Calculated properties

When electrons in Hg2CdTeSe2 [Cmc21] is calculated with HSE06 + spin-orbit coupling, the Seebeck coefficient at 300 K (doping 1e+18 per cm³) is -111 μV/K and the Seebeck coefficient at 300 K (doping 1e+19 per cm³) is -39 μV/K.
When CdGeAsP [I212121] is calculated with r2SCAN meta-GGA, the mean phonon frequency (Cd) is 100 cm-1, the mean phonon frequency (Ge) is 188 cm-1, the mean phonon frequency (As) is 178 cm-1 and the mean phonon frequency (P) is 287 cm-1.